Calculations on the V₈MoCr₂ (001) surface in #12 with r²SCAN yield an electron work function of 3.7 eV.
Calculations on the B19 MgCd (111) surface with r²SCAN yield an electron work function of 3.9 eV.
With r²SCAN, we obtain for the La₂InGe₂ (310) surface in #127 an electron work function of 3.3 eV.
Calculations on the Ti₂V₃C₄ (001) surface in #12 with r²SCAN yield an electron work function of 3.1 eV.